r²SCAN with half a core hole gives an O atom (neighbours Ga at 1.85 Å (which has 4 O), Ga at 1.91 Å (5 O), Ga at 1.92 Å (4 O)) in amorphous InGaZnO4 of low density (5.24 g/cm³) (defect-free, quenched sample 2, 1 eV broadening, energy scale calibrated to ZnO's measured peak) (remark: not checked against measurements; a learned potential made the glass) an oxygen K-edge photoabsorption cross section at peak 1 of 4 of 1.24 Mb, an absolute height of the 2nd of 4 peaks in the oxygen K-edge absorption spectrum of 1.23 Mb, an oxygen K-edge X-ray absorption cross section at peak 3 of 4 of 0.69 Mb and an O K-edge XAS intensity at the top of peak 4 of 4 (as a cross section) of 0.43 Mb.